Simulation summary

PET-OMat-S (machine-learned potential) predicts that ScAgTiSe4 in Imma has a formation enthalpy of -1.08 eV per atom. HSE06 predicts that Pt2Cu7 in Immm has a formation enthalpy of -0.06 eV per atom. PBEsol predicts that Cu3AgPd5 in I-4m2 has a formation enthalpy of 0.30 eV per atom. When SnCl2 (Pnma) is measured, the formation enthalpy is -336 kJ/mol. rev-vdW-DF2 gives SnCl2 in P-3m1 a formation enthalpy of -1.12 eV per atom. PBEsol predicts that AuTePSe in R3m has a formation enthalpy of 0.19 eV per atom. rev-vdW-DF2 gives Ni2CuAuSe8 in C2/m a formation enthalpy of -0.17 eV per atom. PBEsol gives Zr2PdZn in Fm-3m a formation enthalpy of -0.38 eV per atom. PBEsol gives Mn6CoPtNi4 in Amm2 a formation enthalpy of 0.01 eV per atom. TM gives BaIr2In9 in P6/mmm (remark: doubtful: it includes the strain energy of another functional's geometry) a formation enthalpy of -0.30 eV per atom. SevenNet-l3i5 (machine-learned potential) predicts that L12 MnPt3 in Pm-3m has a formation enthalpy of -0.36 eV per atom. RPA@r2SCAN gives AgPd2Zn in Fm-3m (starting from the Fm-3m structure) a formation enthalpy of -0.34 eV per atom. PBEsol gives Hf2TaW6 in C2/m a formation enthalpy of 0.02 eV per atom. HSE06 gives YPo in P63/mmc a formation enthalpy of -1.15 eV per atom. When PtS (cooperite, P42/mmc) is measured, the formation enthalpy is -81.6 kJ/mol. HSE06 gives PtS in Fm-3m (remark: doubtful: it includes the strain energy of another functional's geometry) a formation enthalpy of 0.01 eV per atom. OFR2 predicts that WMoRuNi in Pmm2 has a formation enthalpy of 0.05 eV per atom. rev-vdW-DF2 gives W4Se5Te3 in P3m1 a formation enthalpy of -0.34 eV per atom. optPBE-vdW predicts that BaMgCo5P2 in P4/mmm (remark: doubtful: it includes the strain energy of another functional's geometry) has a formation enthalpy of -0.36 eV per atom. SevenNet-0 (machine-learned potential) predicts that Ag2UO4 in I4/mmm has a formation enthalpy of -1.76 eV per atom. r2SCAN predicts that Nb2PbC in P63/mmc has a formation enthalpy of -0.39 eV per atom. r2SCAN predicts that LaY2O4 in Cmcm has a formation enthalpy of -3.56 eV per atom. MACE-MPA-0 (machine-learned potential) gives Sc3VHf3N8 in R-3m a formation enthalpy of -1.72 eV per atom. PBEsol predicts that RbCs5As2 in P3m1 has a formation enthalpy of -0.28 eV per atom. PBEsol gives Hf2PdSi2 in C2/m a formation enthalpy of -0.93 eV per atom. r2SCAN+D3(BJ)-ATM gives Ge2H6O2Se in Cmcm a formation enthalpy of 0.00 eV per atom. LDA predicts that WAl5 in R32 has a formation enthalpy of -0.16 eV per atom. HSE06 predicts that CsHgNO3Cl2 in P63/mmc (remark: doubtful: it relaxed to a cell whose proportions differ from the given one's by over 8%) has a formation enthalpy of -0.90 eV per atom. LDA gives MgHg2Zn3Te6 in Pmm2 (remark: doubtful: it includes the strain energy of another functional's geometry) a formation enthalpy of -0.33 eV per atom. PBEsol gives YRu2GaC in Cmcm a formation enthalpy of -0.40 eV per atom. r2SCAN gives CaLaNi4Ge4 in P4/mmm (remark: doubtful: it includes the strain energy of another functional's geometry) a formation enthalpy of -0.64 eV per atom. MS-PBEl gives Ti5W4 in P-3m1 (remark: doubtful: it includes the strain energy of another functional's geometry) a formation enthalpy of 0.05 eV per atom. PBEsol predicts that InBiS2 in C2/m has a formation enthalpy of -0.43 eV per atom. revTPSS gives W3GaC2 in P63/mmc (remark: doubtful: it includes the strain energy of another functional's geometry) a formation enthalpy of 0.09 eV per atom.